Simulation summary

Q: What does r²SCAN give for a two-dimensional crystal of niobium diselenide (NbSe2) (ε = +3% along the shortest lattice translation, zero transverse strain)?
A: The work function is 5.1 eV.

Q: What does LDA give for a two-dimensional crystal of HfTaSe4 (biaxially strained in plane by +2%)?
A: The work function is 5.2 eV.

Task: estimate the LDA result for a two-dimensional crystal of PbGeS2Se2.
Answer: work function 5.9 eV

Q: What does GGA-PBEsol give for a two-dimensional crystal of HfMoS4 (biaxially strained in plane by +0.75%)?
A: The work function is 6.2 eV.

Task: estimate the LDA result for a two-dimensional crystal of NbSnS4 (uniaxial strain ε_yy = -0.75%, y in-plane and ⊥ shortest lattice vector).
Answer: work function 5.8 eV

Q: What does r²SCAN give for a two-dimensional crystal of TaWSe4 (biaxially strained in plane by +2.25%)?
A: The work function is 5.5 eV.

Q: What does GGA-PBE give for a two-dimensional crystal of NbSeTe?
A: The work function is 4.6 eV.

Task: estimate the WC result for a two-dimensional crystal of Hf2VSe6 (biaxially strained in plane by +1.2%) (remark: doubtful).
Answer: work function 5.5 eV

Q: What does HSE give for a sheet of C (+1% uniaxial strain in its plane, at right angles to a shortest lattice vector) (remark: doubtful)?
A: The work function is 4.3 eV.

Q: What does r²SCAN give for a sheet of MoVSe4?
A: The work function is 5.5 eV.

Q: What does GGA-PBEsol give for a two-dimensional crystal of TaMoSe4 (uniaxial strain ε_yy = +1%, y in-plane and ⊥ shortest lattice vector)?
A: The work function is 5.5 eV.

Q: What does LDA give for a two-dimensional crystal of MoReS4?
A: The work function is 4.7 eV.

Task: estimate the GGA-PBEsol result for a two-dimensional crystal of Mn2P2S3Te3 (biaxially strained in plane by +4%) (remark: doubtful).
Answer: work function 5.0 eV

Task: estimate the GGA-PBEsol result for a sheet of TaWS4 (+1.5% biaxial strain in its plane).
Answer: work function 5.9 eV

Task: estimate the GGA-PBEsol result for a two-dimensional crystal of chromium ditelluride (CrTe2) (ε_yy = +4%, other strain components zero, y in-plane and ⊥ shortest lattice vector).
Answer: work function 5.2 eV

Q: What does MS2 give for a two-dimensional crystal of zirconium ditelluride (ZrTe2) (uniaxial strain ε_xx = +0.5%, x ∥ shortest lattice vector)?
A: The work function is 5.0 eV.

Q: What does GGA-PBE give for a two-dimensional crystal of WMoO6 (biaxially strained in plane by +2.4%) (remark: doubtful)?
A: The work function is 7.9 eV.

Task: estimate the revPBE result for a two-dimensional crystal of SnTiSe4.
Answer: work function 5.6 eV

Q: What does r²SCAN give for a sheet of WNbS3Se (+1.5% uniaxial strain in its plane, at right angles to a shortest lattice vector) (remark: doubtful)?
A: The work function is 6.0 eV.

Task: estimate the LDA result for a two-dimensional crystal of TiSeTe (remark: doubtful).
Answer: work function 5.2 eV

Task: estimate the GGA-PBEsol result for a sheet of AlSb (-0.75% uniaxial strain in its plane, at right angles to a shortest lattice vector).
Answer: work function 4.2 eV

Task: estimate the GGA-PBE result for a two-dimensional crystal of NbMoO4.
Answer: work function 7.8 eV

Q: What does GGA-PBEsol give for a two-dimensional crystal of titanium tribromide (TiBr3) (uniaxial strain ε_xx = -1.5%, x ∥ shortest lattice vector)?
A: The work function is 4.9 eV.

Task: estimate the GGA-PBEsol result for a two-dimensional crystal of ReSSe.
Answer: work function 4.4 eV

Q: What does GGA-PBE give for a two-dimensional crystal of HfSn2Te3S2Se (biaxially strained in plane by -1%)?
A: The work function is 5.4 eV.

Task: estimate the GGA-PBE result for a two-dimensional crystal of tantalum disulfide (TaS2) (biaxially strained in plane by +0.8%).
Answer: work function 5.9 eV

Task: estimate the optB88-vdW result for a two-dimensional crystal of SnSeTe (remark: doubtful).
Answer: work function 5.5 eV

Q: What does GGA-PBEsol give for a two-dimensional crystal of Ta3SnSe8 (cell parameters taken from Ti3SnSe8)?
A: The work function is 4.8 eV.

Task: estimate the r²SCAN result for a two-dimensional crystal of SnVS2Se2 (cell parameters taken from SnHfS2Se2).
Answer: work function 6.2 eV

Q: What does GGA-PBEsol give for a sheet of GeSb2S4 (+1% biaxial strain in its plane) (remark: doubtful)?
A: The work function is 5.2 eV.

Q: What does r²SCAN give for a two-dimensional crystal of iridium oxide (IrO2) (biaxially strained in plane by +2%)?
A: The work function is 6.7 eV.

Q: What does AM05 give for a two-dimensional crystal of TaNbS2Se2 (biaxially strained in plane by -0.8%)?
A: The work function is 4.9 eV.